Calculated properties

With r2SCAN+rVV10 and r2SCAN, we obtain for ZnIn2Te3S in P1 (remark: signs depend on the cell's orientation) a piezoelectric tensor component e31 of 0.04 C/m², a piezoelectric tensor component e32 of -0.03 C/m², a piezoelectric tensor component e33 of -0.04 C/m², a piezoelectric tensor component e34 of 0.01 C/m², a piezoelectric tensor component e35 of 0.02 C/m² and a piezoelectric tensor component e36 of 0.17 C/m².

Calculations on Ba₃SbBO₃ in P6₃/mmc, hexagonal with r2SCAN+rVV10 yield a F_vib(50 K) of 57 meV per atom, a F_vib(100 K) of 53 meV per atom, a F_vib(200 K) of 34 meV per atom, a F_vib(298 K) of 6 meV per atom, a F_vib(600 K) of -118 meV per atom and a F_vib(1000 K) of -336 meV per atom.

With HSE06+SOC, we obtain for electrons in the conduction band of BaZnBi₂ in I4/mmm, tetragonal a thermopower S with 1e+18 carriers/cm³ at 600 K of 17 μV K⁻¹, a thermopower S with 1e+19 carriers/cm³ at 600 K of 15 μV K⁻¹, a thermopower S with 1e+20 carriers/cm³ at 600 K of -1 μV K⁻¹ and a thermopower S with 1e+21 carriers/cm³ at 600 K of -73 μV K⁻¹.

With r2SCAN+SOC, we obtain for NaCuSe in P4/nmm, tetragonal (remark: The undoped crystal's own electrons and holes change the coefficient by 10 μV/K or more up to 10¹⁸ per cm³ at 600 K and up to 10¹⁹ at 900 K, and the second set's often at heavier doping and lower temperature too. Those values, of which some even have their sign reversed, hang on the gap, and on giving electrons and holes the same relaxation time. r2SCAN usually makes a gap too narrow. HSE06 gives these bands a gap of 1.16 eV) an intrinsic carrier density at 300 K of 2.2e+14 per cm³, an intrinsic carrier density at 600 K of 1.4e+17 per cm³ and an intrinsic carrier density at 900 K of 1.7e+18 per cm³.

Calculations on BaCuO₂(O₂) in P-1, triclinic with r2SCAN and HSE06 yield a total (electronic + ionic) dielectric constant of 9.1.

With r2SCAN+SOC, we obtain for electrons in Zn2Ta2O7 in C2/c a thermopower S with 1e+18 carriers/cm³ at 900 K of -728 μV K⁻¹, a thermopower S with 1e+19 carriers/cm³ at 900 K of -530 μV K⁻¹, a thermopower S with 1e+20 carriers/cm³ at 900 K of -333 μV K⁻¹ and a thermopower S with 1e+21 carriers/cm³ at 900 K of -143 μV K⁻¹.

With r2SCAN meta-GGA, we obtain for CaSnV2O8 in C2/m a total (electronic + ionic) dielectric constant of 8.6.

Calculations on holes in the valence band of ZnHfN₂ in P3m1, trigonal with r2SCAN+SOC yield a thermopower S with 1e+18 carriers/cm³ at 900 K of 686 μV K⁻¹, a thermopower S with 1e+19 carriers/cm³ at 900 K of 488 μV K⁻¹, a thermopower S with 1e+20 carriers/cm³ at 900 K of 298 μV K⁻¹ and a thermopower S with 1e+21 carriers/cm³ at 900 K of 153 μV K⁻¹.

With HSE06+SOC, we obtain for Ga2SbP in P-4m2 an undoped electrical conductivity over relaxation time at 600 K of 0.0025 ×10¹⁸ per Ω m s and an undoped electrical conductivity over relaxation time at 900 K of 0.053 ×10¹⁸ per Ω m s.

Calculations on Mg₂CoV₂O₈ in Cmce, orthorhombic (at 300 kelvin) with r2SCAN+U yield a κ_L along a of 8.3 W/mK, a κ_lat (b axis) of 7.2 W/mK and a lattice thermal conductivity along the c axis of 8.4 W/mK.

With r2SCAN meta-GGA, we obtain for La₂O₂(O₂) in C2/m, monoclinic an ion-clamped dielectric constant of 4.18, an ionic part of the relative permittivity of 11.8, a refractive index of 2.04, a birefringence Δn of 0.094, a normal-incidence reflectivity from ε_∞ of 0.118 and a clamped-ion polarisability of 11.2 Å³ per formula unit.

Calculations on Cu₂HgSiTeS₃ in Cm, monoclinic with r2SCAN+SOC (remark: The undoped crystal's own electrons and holes change the coefficient by 10 μV/K or more up to 10¹⁸ per cm³ at 600 K and up to 10¹⁹ at 900 K, and the second set's often at heavier doping and lower temperature too. Those values, of which some even have their sign reversed, hang on the gap, and on giving electrons and holes the same relaxation time. r2SCAN usually makes a gap too narrow. HSE06 gives these bands a gap of 1.21 eV) yield an undoped electrical conductivity over relaxation time at 300 K of 0.00011 ×10¹⁸ per Ω m s, an undoped electrical conductivity over relaxation time at 600 K of 0.052 ×10¹⁸ per Ω m s and an undoped electrical conductivity over relaxation time at 900 K of 0.53 ×10¹⁸ per Ω m s.